Computed values

O-covered W(110) (0.50 ML, threefold sites, 2×1), surface W atom (bonded to O and 10 W, and to O of the adsorbate; 1.2 Å below the adsorbate-free surface's top heavy atom) beside the adsorbed product of the step MeOH → OMe* + H* (MeOH dissociates at a bond to H), adsorbed at a surface density of 0.88 × 10¹⁴ per cm²
functional: PBEsol ΔSCF on r2SCAN+rVV10 geometries
remark: its lab check passed, but had no case like this; the product may have lower forms
W 4f7/2 core-level binding energy relative to EF (calibrated against one experimental peak): 31.70 eV
W 4f7/2 core-level shift with respect to the substrate line: 0.31 eV